Computed values

Crystal	Space group	Method	Remark	Energy of mixing from SrTiO3 and CaTiO3 in the Pm-3m structure [meV/atom]
ordered Sr$_{0.5}$Ca$_{0.5}$TiO$_{3}$	Fm$\bar{3}$m, cubic	r2SCAN	doubtful: the cell and its end members may not have kept one structure	2.747